Calculated properties

## Sr2CaWN4 (Pmn2_1), neutral Ca on the W site, supercell size: 32 atoms, reference: pure elements
r2SCAN+rVV10 results
remark: doubtful: it includes the strain energy of another functional's geometry
defect formation energy: 8.33 eV

## Zr2PtSi2 (P4/mbm), (100) surface, 12.7 Å film
v2-sregTM results
E_vac − EF: 3.63 eV

## TiW2CrN2 (P4mm), (110) surface, 4.2 Å film
PBEsol results
E_vac − EF: 4.10 eV

## MgNi2In, (10-10)-oriented slab, thickness: approx. 11 Å, indexing: ordered cell
r²SCAN results
E_vac − EF: 4.49 eV

## Y2IrRh3Ge4 (C222), In-for-Ge substitution (next to 1 Ge and 4 Rh), 1 of 12 replaced
HSEsol results
density of states within about 0.4 eV of the Fermi energy: 0.303 states/eV per atom

## ZrNbNO3 (P2_1), Hf-for-Zr substitution, 1 of 4 replaced
PET-OMat-S (machine-learned potential) results
energy of substitution: -0.31 eV

## GeAs2Te4 (R-3m), freestanding sheet, layer count 1
rVV10 results
ionization energy: 4.97 eV

## Y2TeS (R3m), (11-20) slab, t_film = 9.9 Å
WC results
remark: doubtful: it includes the strain energy of another functional's geometry
surface energy per unit area: 1.09 J m-2

## BaSr3Po4 (Pm-3m)
PBEsol results
V/N: 40.2 Å³ per atom

## HfZrMoN3 (P6_3mc), W-for-Mo substitution, 1 of 8 replaced
r²SCAN results
density of states within about 0.4 eV of the Fermi energy: 0.443 states/eV per atom

## MgRh2ZnGa2 (P-3m1), neutral Mg monovacancy, supercell size: 36 atoms, reference: pure elements
PBEsol results
defect formation energy: 0.17 eV

## Al2S3 (I41md)
r2SCAN+D4 results
theoretical band gap Eg: 3.70 eV
expt.: Al2S3 (P61): band gap = 4.1 eV

## Ni5Cu2Ga (I4/mmm)
r²SCAN results
density of states within about 0.4 eV of the Fermi energy: 0.710 states/eV per atom
spin polarization around the Fermi energy: -42.40 %
maximum site-projected spin moment: 0.548 Bohr magnetons

## L12 Pt3Sn (Pm-3m), Li-for-Sn substitution, 1 of 8 replaced
r2SCAN+rVV10 results
density of states within about 0.4 eV of the Fermi energy: 0.435 states/eV per atom

## NaLiMnIBr3 (P1)
vdW-DF-C09 results
remark: doubtful: it includes the strain energy of another functional's geometry
energy relative to the composition-weighted average of NaLiMnI4 and NaLiMnBr4 in their I-4 forms: -7.418 meV atom⁻¹

## Pd5S2 (C2/c), (001) surface, 5.3 Å film
PBEsol results
E_vac − EF: 5.30 eV

## MoVS3Te (P-6m2)
rVV10 results
density of states within about 0.4 eV of the Fermi energy: 0.391 states/eV per atom
spin polarization around the Fermi energy: -28.47 %
maximum site-projected spin moment: 0.720 Bohr magnetons

## HfZrTi2S8 (C2/m), freestanding sheet, layer count 1
rVV10 results
remark: doubtful
effective mass of electrons: 0.53 m₀

## Mn3N2 (R-3c)
r²SCAN results
length of lattice vector a: 4.981 Å
lattice parameter c: 14.02 Å
density: 6.375 g/cm^3
average nearest-neighbour interatomic distance: 1.984 Å
minimum interatomic distance: 1.984 Å

## Ba2IrGaN (P4/mmm), Sr-for-Ba substitution, 1 of 12 replaced
PET-MAD-S 1.6 (machine-learned potential) results
energy of substitution: 0.06 eV

## CaIrPtSi2 (P4/nmm), (100) slab, t_film = 8.2 Å
r²SCAN results
E_vac − EF: 4.20 eV

## W4Mo3 (C2/m), (110) surface, 4.3 Å film
PBEsol results
density of states within about 0.2 eV of the Fermi energy: 1.106 states/eV per atom

## Mg4Pt5Al (P4/mmm), (101) slab, t_film = 8.6 Å
LDA results
E_vac − EF: 4.06 eV

## SrO3 (Aea2)
PBEsol results
remark: without LO-TO splitting
maximum zone-center phonon frequency (no LO-TO splitting): 916 1/cm

## FeRh2Al8 (Immm)
MACE-MPA-0 (machine-learned potential) results
remark: not the ground state
V/N: 14.5 Å³ per atom

## Rb2Sn2O3 (R-3m), Bi-for-Sn substitution, 12.5% Bi-doped
B3LYP results
remark: doubtful
net spin magnetic moment per cell: 0.500 Bohr magnetons
maximum site-projected spin moment: 0.112 Bohr magnetons

## AlCo7Si8 (P1), middle impurity pair
r²SCAN results
energy change ΔE on forming the pair from isolated defects: 0.171 eV

## Y8TeSeS8 (P-1)
r²SCAN results
V/N: 25.1 Å³ per atom

## KRbNaIrBr6 (Cm)
PET-MAD-S 1.6 (machine-learned potential) results
V/N: 32.7 Å³ per atom

## MgZn7S7Te (P1), neutral Mg on the Zn site (site 2 of 7), supercell size: 32 atoms, reference: pure elements
r2SCAN-L results
remark: doubtful: it includes the strain energy of another functional's geometry
defect formation energy: -1.18 eV

## Sc6Sb5Se (C2/m), (010) slab, t_film = 6.1 Å
HSE06 results
E_vac − EF: 4.21 eV

## BaPd2GeAs (I4/mmm), neutral Ge-on-As antisite, 30-atom cell
r2SCAN-L results
density of states within about 0.4 eV of the Fermi energy: 0.465 states/eV per atom